Simulation summary

Nb3Hf5CN7 (space group Pm), C_i^{0}, 32-atom cell | r2SCAN+SOC | density of states within about 0.4 eV of the Fermi level 0.314 states/eV per atom
Fe2CuAgO4 (space group P-6m2), Mn_Ag, 1 in 4 | DFT (PBEsol) (remark: doubtful: it relaxed to a cell whose proportions differ from the given one's by over 8%) | density of states within about 0.4 eV of the Fermi level 0.647 states/eV per atom | spin polarisation near the Fermi level -82.14 % | net spin moment of the cell 12.27 μB | largest spin moment on one atom 3.367 μB